Computed values

[r²SCAN+rVV10] monoclinic Ca2Zn2Sb3 in C2/m: enthalpy of formation = -0.7 eV atom⁻¹
[DFT (r2SCAN)] orthorhombic Zr2Pt3Si4 in Cmce: enthalpy of formation = -0.9 eV atom⁻¹
[DFT (r2SCAN)] Ba4AlNbO8 in Cmmm: enthalpy of formation = -3.1 eV atom⁻¹
[DFT (r2SCAN)] tetragonal BaNi2Si2 in I4/mmm: enthalpy of formation = -0.5 eV atom⁻¹